Computed values

According to EAM (force field), Ag1 Au6 Pt1 (I4/mmm) has a volume of 17 Å³/atom. At the PBEsol level, Se1 Te2 Zn3 (C222) (biaxially strained by +0.75% in the (001) plane) (remark: doubtful: the gap is so narrow that the bands may be inverted) shows a direction-averaged hole mass mh (harmonic mean) of 0.220 m0. According to MN15-L, Br1 O6 Sr1 Tl1 (P312) has an electron effective mass of 0.40 m0. At the PET-OMAD-S+D3(BJ) (machine-learned potential) level, C16H4Br4N4 (P-1) (remark: doubtful: it relaxed to a cell whose proportions differ from the given one's by over 8%) shows a bulk modulus B0 of 16 GPa. At the GFN1-xTB (tight binding) level, Al4 As1 Ga3 P6 (R3m) (biaxially strained by +3.6% in the (0001) plane) shows a volume of 23 Å³/atom. According to PBEsol, Rh2NiCuAl4 (Amm2) (at 10 GPa) has a N(E) within ~0.2 eV of EF of 0.364 states/eV per atom. According to HSE06, Hf2 N2 Se1 (P6_3/mmc) has a theoretical lowest direct bandgap of 2.807 eV and a median energy of optical transitions of 6.926 eV. According to r2SCAN, Zr3N (P6322) has a theoretical density of 6.519 g/cm3, an average nearest-neighbour interatomic distance of 2.268 Å, a unit cell dimension a of 5.666 Å, a lattice constant c of 5.272 Å and a mean Zr-site bond distance (CN = 2) of 2.268 Å. According to PBEsol, RbKCl2F12 (R-3) (+2% biaxial strain in the (11-20) plane) has a strain energy of 0.202 meV atom⁻¹ and a direction-averaged in-plane stress σip (positive for tension) of 0.567 GPa. According to PBEsol, Bi2 Mn1 O9 Pb3 (P-3m1) (using the Ba3MnBi2O9 cell parameters) has a N(E) within ~0.4 eV of EF of 0.122 states/eV per atom, a degree of spin polarisation around EF of 23.35 % and a largest local magnetic moment (spin contribution) of 2.653 Bohr magnetons. According to r2SCAN, S1 Se2 Sn6 Te3 (C2/m) (using the Ge6SSe2Te3 cell parameters) has an average nearest-neighbour interatomic distance of 2.826 Å and a mean Sn-site bond distance (CN = 6) of 2.882 Å. At the PBEsol level, Al2PAs (R-3m) shows an electron effective mass of 0.18 m0.